DFT results

Task: estimate the transition-state theory on r²SCAN+rVV10 result for bis(cyclopentadienyl)dimethylhafnium adsorbed on a full inhibitor layer of (dimethylamino)trimethylsilane (bound by SiMe3(NMe2) + H* → SiC3H9* + C2H7N; 2.5 per nm²) on amorphous HfO₂ with 6.7 OH per 100 Å² of surface (1.19 nm² cell) (remark: not checked against measurements; one patch of a glass that a learned potential made; with estimated vibrations).
Answer: Arrhenius activation energy of molecular desorption (250 °C) 0.65 eV, log10 of the prefactor of molecular desorption in s⁻¹ (250 °C) 17.8, log10 of the rate constant of molecular desorption in s⁻¹ (150 °C) 10.1, log10 of the rate constant of molecular desorption in s⁻¹ (250 °C) 11.6 and log10 of the rate constant of molecular desorption in s⁻¹ (350 °C) 12.5

Q: What does r²SCAN+rVV10 give for a C atom (in C2H6In; bonded to 3 H and In; one of 2 alike) of the adsorbed product of the step O-H* + InMe3 → O-InMe2* + CH4 on hydroxylated wurtzite ZnO(0001), with 5.6 bridging OH per nm² (coverage 0.92 per nm²) (remark: the slab has an unscreened polarization field; the product may have lower forms)?
A: The bond length C-H is 1.09 Å, the bond length C-In is 2.16 Å and the height above the adsorbate-free surface's top heavy atom is 2.6 Å.

Q: What does ωB97X-D3(BJ) give for gaseous SiH2Cl⁺ (singlet, cation of: chlorosilyl radical)?
A: The Si-H distance (center to ligand) is 1.466 Å, the Si-Cl distance is 1.943 Å, the Cl-Si-H angle is 118 degrees and the H-Si-H angle is 123 degrees.

Q: What does LAK ΔSCF on r²SCAN geometries give for an amorphous mixed oxide of indium, gallium and zinc in the atomic proportions 2:2:1 (defect-free, quenched sample 8) (remark: such values missed their lab check; a learned potential made the glass)?
A: The change in the mean binding-energy difference O 1s less In 3d (relative to crystalline In2O3) is 0.12 eV, the change in the mean binding-energy difference O 1s less Ga 2p (relative to crystalline β-Ga2O3) is -0.30 eV and the change in the mean binding-energy difference O 1s less Zn 2p (relative to crystalline ZnO) is -0.20 eV.

Task: estimate the ωB97X-V result for the gas-phase oxidative addition MoCp(CO)(NO) + Si2H6 → Mo(SiH3)2Cp(CO)(NO).
Answer: Hirshfeld charge on the Mo in the first reactant 0.43 e

Task: estimate the a collision-limit estimate on CCSD(T)//PBE0-D3(BJ) result for the gas-phase reaction RhCp(CO)(PF3) → RhCp(PF3) + CO (remark: not checked against measurements; a ground state's spin is unsure).
Answer: log10 of an upper bound on the high-pressure rate constant in s⁻¹ (200 °C) -7.9, log10 of an upper bound on the high-pressure rate constant in s⁻¹ (300 °C) -3.4 and log10 of an upper bound on the high-pressure rate constant in s⁻¹ (400 °C) -0.2

Q: What does binary-encounter-Bethe (BEB) theory on Hartree-Fock orbitals with an ωB97M-V threshold give for gaseous InOF (name: fluorooxoindium) (remark: not checked against measurements)?
A: The electron-impact ionization rate coefficient (Maxwellian electrons, kT = 2 eV) is 1.9e-16 m³/s, the electron-impact ionization rate coefficient (Maxwellian electrons, kT = 3 eV) is 1.4e-15 m³/s, the electron-impact ionization rate coefficient (Maxwellian electrons, kT = 5 eV) is 8.6e-15 m³/s and the electron-impact ionization rate coefficient (Maxwellian electrons, kT = 10 eV) is 4.3e-14 m³/s.

Q: What does ωB97M-V//ωB97X-D3(BJ) give for the gas-phase dissociation W(iPr)Cl5⁻ → W(iPr)Cl4 + Cl⁻ (remark: not checked against measurements; far from the other functionals)?
A: The dissociation energy at 0 K is 2.08 eV.

Q: What does RPBE give for Ru(0001)-supported Bi4 cluster (lowest form found, unreacted with the surface) (remark: the same calculation in r2SCAN+rVV10 missed its lab check; a larger cell may hold a lower, longer shape)?
A: The binding energy per atom against isolated adatoms (positive if bound) is 0.03 eV, the energy to detach one atom as an isolated adatom is -0.03 eV, the binding energy per atom against free atoms (positive if bound) is 3.63 eV and the energy to split into adsorbed clusters of 2 and 2 atoms is -0.05 eV.

Q: What does ωB97M-V//ωB97X-D3(BJ) give for the RuOF₂⁻ + F dissociation channel of isolated RuOF₃⁻ (remark: not checked against measurements; a ground state's spin is unsure)?
A: The dissociation energy at 0 K is 3.98 eV.

Task: estimate the RPBE//rev-vdW-DF2 result for an adlayer of SiH3 on Si-terminated Mo5Si3(110) (1.01 nm² cell) (remark: not checked against measurements; at best metastable in rev-vdW-DF2; a forced packing, past saturation).
Answer: mean formation energy per adsorbate (9.9 per nm², against SiH4(g) and H2(g)) 0.60 eV

Q: What does r²SCAN+rVV10 give for TaCl₅ on the bare (111) surface of bixbyite Y₂O₃ (coverage 0.52 per nm², intact)?
A: The shortest bond from adsorbate Cl to surface Y is 2.89 Å, the shortest bond from adsorbate Ta to surface O is 1.88 Å and the largest change in Ta-Cl bond length on adsorption is 0.377 Å.

Task: estimate the PBEsol result for rs-AlN with 8.33 cation% B (stress-free, one quasi-random Al44B4N48 cell) (remark: the same calculation in r2SCAN+rVV10 missed its lab check).
Answer: energy relative to the wurtzite phase 299.3 meV per formula unit

Q: What does RPBE//rev-vdW-DF2 give for MoO₂I on tetragonal MoSi₂(112) with Si termination (remark: the same calculation in rev-vdW-DF2 missed its lab check; the surface itself rearranges)?
A: The adsorption energy (negative if bound) is -3.71 eV and the formation energy (against Mo(s), HI(g), H2O(g) and H2(g)) is -2.45 eV.

Q: What does r2SCAN give for amorphous In₂O₃ containing an H_i defect (180-atom sample no. 1, Fermi level at the conduction band minimum, against ½H2) (remark: a learned potential made the glass; not checked against measurements; the trap may ionise in a larger cell; includes a lasting rearrangement of the glass)?
A: The formation energy at the most stable site (charge -1, as a hydroxyl beside two trapped electrons) is 0.54 eV.

Q: What does rev-vdW-DF2 give for CH₃N(CH₃)CCH₂(ads) on NiAl(110) with Al/Ni termination?
A: The shortest bond from adsorbate C to surface Ni is 2.06 Å, the shortest bond from adsorbate C to surface Al is 2.05 Å, the shortest bond from adsorbate N to surface Al is 2.08 Å, the C-C bond length within the adsorbate is 1.40 Å and the longest C-N bond length within the adsorbate is 1.49 Å.

Q: What does LAK on r²SCAN geometries give for an O atom (bonded to 2 In and 1 Ga; 1.91 Å from the defect) at interstitial H (charge -1; as a hydroxyl; nearest metals Ga at 2.3 Å, Zn at 2.4 Å, In at 2.6 Å, Zn at 2.9 Å and In at 3.0 Å) in low-density amorphous InGaZnO₄ (4.75 g/cm³) (remark: such values missed their lab check; a learned potential made the glass; metals trap two of the electrons, and in HSE06 such forms are almost never as stable as charge +1)?
A: The quadrupole coupling C_Q of ¹⁷O is 4.44 MHz.

Q: What does RPBE give for SiH₃Cl adsorbed on the clean W(110) surface (coverage 0.88 per nm², reacted: split into SiH3 (on W) and Cl (on W), 1 Si-Cl bond opened) (remark: the same calculation in r2SCAN+rVV10 missed its lab check; other products may be lower)?
A: The reactive adsorption energy from the gas (negative if exothermic) is -2.55 eV.

Task: estimate the HSE06 + Boltzmann transport with a constant mean free path result for Sr₂LiGe₃ (Fddd) (r2SCAN structure, axes a < b < c) (remark: the same calculation in r2SCAN missed its lab check; its Fermi surface is small, so slight doping could change this greatly; so anisotropic that a polycrystal's value can lie far from the mean).
Answer: ordinary weak-field Hall coefficient at 295 K (negative if electron-like) (field along a) 115 ×10⁻¹⁰ m³/C, ordinary weak-field Hall coefficient at 295 K (negative if electron-like) (field along b) 61.3 ×10⁻¹⁰ m³/C, ordinary weak-field Hall coefficient at 295 K (negative if electron-like) (field along c) -134 ×10⁻¹⁰ m³/C and ordinary weak-field Hall coefficient at 295 K (negative if electron-like) (averaged over directions) 14.1 ×10⁻¹⁰ m³/C

Task: estimate the ωB97M-V//ωB97X-D3(BJ) result for gaseous ZrF4(PH3) (name: tetrafluoro(phosphine)zirconium).
Answer: P 3p share of the orbital emptied by vertical ionization 60 %, F 2p share of the orbital emptied by vertical ionization 18 %, P 3s share of the orbital emptied by vertical ionization 10 %, H 1s share of the orbital emptied by vertical ionization 7 % and root-mean-square radius of the orbital emptied by vertical ionization 1.8 Å

Q: What does HSE06 give for a H interstitial in cubic BAs (F-43m) (neutral, 1 unpaired electron) (remark: from a small supercell, whose images affect the defect strongly; rough, as an atom is too loosely held to be harmonic)?
A: The on-site force constant of H (softest direction) is 1.5 eV/Å², the on-site force constant of H (intermediate direction) is 1.5 eV/Å² and the on-site force constant of H (stiffest direction) is 20.7 eV/Å².

Task: estimate the r²SCAN+rVV10 result for an adsorbed Zr monomer on graphene (remark: this method missed its lab check on metal adatoms).
Answer: adsorption energy from the free atom (negative if bound) -1.832 eV

Q: What does r²SCAN+rVV10 give for lone Na atom on a substrate-free h-BN monolayer with a four-atom hole left by taking out one B and its three nearest neighbours (remark: not checked against measurements)?
A: The barrier to pass through the sheet from where it lands is 0.48 eV.

Task: estimate the PBEsol on HSE06 geometries result for As on Si's site next to interstitial O in 4H-SiC (P63mc) (4H polytype, charge 0, spin 1/2, on the quasi-cubic site of Si, about C1 symmetry, nucleus: C with 4 Si at 1.86 to 1.88 Å, 1.86 Å from the atom with the most spin) (remark: this charge is never the stable one; probably depends on the cell's size; rough, as it's sensitive to the k-mesh).
Answer: isotropic ¹³C hyperfine coupling a 42.1 MHz and axial ¹³C hyperfine coupling b (A∥ = a + 2b) 0.21 MHz